Calculated properties

LDA gives C15 ZrCo2 (Fd-3m) (+0.8% uniaxial strain along [001]) a density of states within about 0.2 eV of the Fermi level of 1.178 states/eV per atom, an energy relative to the unstrained cell of 0.560 meV/atom and a uniaxial stress, positive in tension of 1.724 GPa. PBEsol gives delta-Al3Ni2 (P-3m1, no. 164) (-2% uniaxial strain along [11-20]) a density of states within about 0.2 eV of the Fermi level of 0.259 states/eV per atom, an energy relative to the unstrained cell of 3.737 meV/atom and a uniaxial stress, positive in tension of -4.436 GPa. r2SCAN+SOC gives TaMn (Pm-3m, no. 221) a density of states within about 0.2 eV of the Fermi level of 0.225 states/eV per atom. optB88-vdW predicts that YMgAl (Imma, no. 74) (on the lattice of CaMgAl) has a density of states within about 0.2 eV of the Fermi level of 0.877 states/eV per atom. r2SCAN+rVV10 gives Ti4Ru (I4/m) a density of states within about 0.2 eV of the Fermi level of 1.244 states/eV per atom. r2SCAN+SOC predicts that Hf4C2AsSe (P-6m2) has a density of states within about 0.2 eV of the Fermi level of 0.317 states/eV per atom. WC gives Mg2Cu3Ge (R-3m) a density of states within about 0.2 eV of the Fermi level of 0.273 states/eV per atom. r²SCAN gives CaAl3Ge (Cm, no. 8) a density of states within about 0.2 eV of the Fermi level of 0.455 states/eV per atom, a Drude plasma energy (mean over directions) of 5.345 eV and a resistivity times mean free path, ρλ (mean over directions) of 13.22 10⁻¹⁶ Ω m². LDA predicts that Zn2Pb2Bi3As (C2) has a density of states within about 0.2 eV of the Fermi level of 0.127 states/eV per atom. PBEsol gives Al4Si (I4/m) a density of states within about 0.2 eV of the Fermi level of 0.396 states/eV per atom. r²SCAN predicts that Y3IrPd2Al3 (P-62m, no. 189) has a density of states within about 0.2 eV of the Fermi level of 0.619 states/eV per atom. HSE06 gives GdTeSe2O (P4/nmm, no. 129) (+3.6% shear strain between [100] and [001]) a density of states within about 0.2 eV of the Fermi level of 0.113 states/eV per atom, a spin polarisation near the Fermi level of 0.20 %, a largest spin moment on one atom of 6.943 μB, an energy relative to the unstrained cell of 1.729 meV/atom and a shear stress of 0.659 GPa.